First-principles data

- α-cristobalite SiO2(101) slab with single (Q3) silanols at a coverage of 4.9 nm⁻², C atom (in C12H31MoN4; bonded to 3 H and C; C-C 1.53 Å; one of 3 alike) of the adsorbed product of the step O-H* + Mo(NtBu)2(NMe2)2 → O-Mo(NtBu)(NHtBu)(NMe2)2*, coverage = 0.61/nm2: r²SCAN ΔSCF on r²SCAN+rVV10 geometries (remark: its lab check passed, but had no case like this; the product may have lower forms) C 1s BE (vs. E_vac of the adsorbate-free surface, one-point calibration to experiment) 289.99 eV